Computed values

We ran PBEsol on SrCuGaN in P4/nmm (remark: without LO-TO splitting) and found that its highest phonon wavenumber at q = 0 (without LO–TO splitting) is 707 cm⁻¹. When CoSiZr in P4/nmm, no. 129 is calculated with MACE-MPA-0 (machine-learned potential) (remark: without LO-TO splitting), the highest phonon wavenumber at q = 0 (without LO–TO splitting) is 379 cm⁻¹. We ran MACE-MPA-0 (machine-learned potential) on Co2Cu3Zr3 in P-62m, no. 189 (remark: without LO-TO splitting) and found that its highest phonon wavenumber at q = 0 (without LO–TO splitting) is 201 cm⁻¹. We ran PET-OMat-S (machine-learned potential) on Fe2Pd8Sb in C2/m, no. 12 (remark: without LO-TO splitting) and found that its highest phonon wavenumber at q = 0 (without LO–TO splitting) is 213 cm⁻¹. We ran PBEsol on Ni7Pt3 in Pmm2, no. 25 (remark: without LO-TO splitting) and found that its highest phonon wavenumber at q = 0 (without LO–TO splitting) is 273 cm⁻¹. When V7Sn in I4/mmm is calculated with PBEsol (remark: without LO-TO splitting), the highest phonon wavenumber at q = 0 (without LO–TO splitting) is 297 cm⁻¹. When HgTl4S2 in P-1 is calculated with PET-MAD-S 1.6+D3(BJ) (machine-learned potential) (remark: without LO-TO splitting), the highest phonon wavenumber at q = 0 (without LO–TO splitting) is 207 cm⁻¹. We ran PBEsol on Y3FeAl3Sn2 in P-62m (remark: without LO-TO splitting) and found that its highest phonon wavenumber at q = 0 (without LO–TO splitting) is 348 cm⁻¹. We ran SevenNet-l3i5 (machine-learned potential) on Cd2Hg2ZnTe5 in I-4m2 (remark: without LO-TO splitting) and found that its highest phonon wavenumber at q = 0 (without LO–TO splitting) is 164 cm⁻¹. We ran PET-OMat-S (machine-learned potential) on CaCoNiGe2 in I-4m2 (remark: without LO-TO splitting) and found that its highest phonon wavenumber at q = 0 (without LO–TO splitting) is 262 cm⁻¹. We ran PBEsol on Fe5Co6Ga in Immm (remark: without LO-TO splitting) and found that its highest phonon wavenumber at q = 0 (without LO–TO splitting) is 300 cm⁻¹. When ZrPd7As2 in I4/mmm is calculated with PET-OMat-S (machine-learned potential) (remark: without LO-TO splitting), the highest phonon wavenumber at q = 0 (without LO–TO splitting) is 204 cm⁻¹.